According to MACE-MPA-0+D3(BJ) (machine-learned potential), In5GaAs2P4 [P1] (-3% uniaxial strain along [010]) has an elastic strain energy of 5.520 meV per atom and a stress along the uniaxial loading direction (positive for tension) of -2.261 GPa.